Computed values

| compound | case | method | remark | result |
|---|---|---|---|---|
| rutile TiO2 with 2 P for Ti and 2 N for O in 8 formula units | lowest arrangement found, stress-free, space group C2, the ideal rutile cell's axes a ≤ b, single domain at 0 K and fixed strain | r2SCAN+rVV10 with PBEsol's Born charges and ε∞ | this method missed its lab check; the rutile cell is partly reconstructed; the cell is polar, so this may be a frozen ferroelectric's response; undoped rutile TiO2 comes out much too soft | c-axis relative permittivity between −1 and +1 MV/cm 50.4; change in c-axis polarization from 0 to 1 MV/cm 4.37 μC/cm2; dielectric energy density at an applied field of 1 MV/cm in the c direction 2.17 J/cm³ |
| a (001) superlattice of perovskite SrTiO3 and SrZrO3 | 1 and 1 cation planes in turn, stress-free, space group Pc, pseudocubic axes a ≤ b, single domain at 0 K and fixed strain | DFT-LDA | the same calculation in r2SCAN+rVV10 missed its lab check; the cell is polar, so this may be a frozen ferroelectric's response; its symmetry isn't settled; omits the quantum motion that keeps real SrTiO3 non-polar | out-of-plane ε_r between E = ±1 MV/cm 53.6; polarization induced by 1 MV/cm (normal to the layers, in the stiffer sense) 4.60 μC/cm²; energy density stored at 1 MV/cm (normal to the layers, in the stiffer sense) 2.31 J/cm³; polarization induced by 1 MV/cm (normal to the layers, in the softer sense) 4.71 μC/cm²; energy density stored at 1 MV/cm (normal to the layers, in the softer sense) 2.37 J/cm³ |
| perovskite-structured BaTiO₃ | (001) film clamped to the lattice of SrMoO3, space group Cm, pseudocubic axes a ≤ b, single domain at 0 K and fixed strain | r2SCAN+rVV10 with PBEsol's Born charges and ε∞ | this method missed its lab check; the cell is polar, so this may be a frozen ferroelectric's response | effective dielectric constant perpendicular to the film plane over a ±1 MV/cm field range 28.1; out-of-plane ΔP at 1 MV/cm (stiffer polarity) 2.30 μC/cm2; capacitive energy density at 1 MV/cm (E ⊥ film plane, stiffer bias direction) 1.13 J/cm³ |
| TiO₂ crystallized in the anatase phase | monodomain C2/m phase under (101) epitaxial strain of +3%, referred to ideal anatase axes, fixed-strain response at 0 K | DFT-LDA | the same calculation in r2SCAN+rVV10 missed its lab check | effective dielectric constant perpendicular to the film plane over a ±1 MV/cm field range 39.8; change in out-of-plane polarization from 0 to 1 MV/cm 3.44 μC/cm2; capacitive energy density at 1 MV/cm (E ⊥ film plane) 1.71 J/cm³ |